Simulation summary

When Ge on Ga's site with added H near the interface of Al2O3 on GaN(0001) (depth 3.5 Å in the GaN, Ga-polar (0001) face against Al2O3, interface 1) is calculated with HSE06 (remark: one site in one model; the passivant doesn't stay bonded at the defect; its depth differs with its charge; not checked against measurements), the E_b,H (positive if bound) w.r.t. interstitial H 5.1 Å into GaN at E_F = E_V(GaN) is 0.98 eV and the binding energy (positive if bound) relative to interstitial H 5.1 Å into the GaN, Fermi level at mid-gap of GaN is 0.98 eV.